With DFT (r2SCAN), we obtain for an In atom (bonded to 6 O; 2.61 Å from the defect) at interstitial H (charge +1; as a hydroxyl; nearest metals Ga at 2.4 Å, Ga at 2.5 Å, In at 2.5 Å, In at 2.6 Å and Zn at 3.3 Å) in amorphous InGaZnO4 (remark: such values missed their lab check, which had only other elements; a learned potential made the glass) a QCC C_Q for In-115 of -83 MHz and a η (EFG) of 0.70.